Calculated properties

Calculations on an ordered monolayer of the phosphonic acid C4H11O3P (R-PO(OH)2 → RPO3H* + H*, R = butyl, H* on a surface anion) on bare monoclinic ZrO2(001) with r2SCAN+rVV10 on rev-vdW-DF2 geometries (remark: this kind of calculation missed its lab check; at one density or more, protons moved, so the layer isn't quite the equation's product; at one density or more, includes a rearrangement of the surface) yield a preferred areal density based on per-molecule energy (2.48 versus 3.73) of 2.48 molecules/nm².